DFT results

| compound | symmetry | theory | bulk modulus B [GPa] |
|---|---|---|---|
| YCo | R-3m | r²SCAN+rVV10 | 62 |
| YFeCrO5 | P21/c | r²SCAN+U | 180 |
| Hf4MoS | C2/m | r2SCAN meta-GGA | 132 |
| Sc2WRu3 | Cmmm | r2SCAN meta-GGA | 194 |
| Ca2RhPt3Al4 | P-4m2 | r2SCAN meta-GGA | 117 |
| V4GaSiC2 | P-6m2 | r2SCAN meta-GGA | 203 |
| Li2Ca | Fd-3m | r2SCAN meta-GGA | 16 |
| C16H20N4O4 | P-1 | r²SCAN+rVV10 | 14 |
| Y2Al2Sn | Cmmm | r2SCAN meta-GGA | 68 |
| Sc2Ni2Ga3 | C2/m | r2SCAN meta-GGA | 118 |
| La2PtSi3 | Fmmm | r2SCAN meta-GGA | 101 |
| LiBC2O4F2·2H2O | P21/c | r²SCAN+rVV10 | 21 |